Simulation summary

We ran MACE-MPA-0 (machine-learned potential) on Mg₂AgAlTe₄ (I4̄2m) and found that its bulk modulus B0 is 37 GPa. When Li₃GaH₆ (C2/m) is calculated with RPA@r2SCAN, the E_f is -0.17 eV atom⁻¹.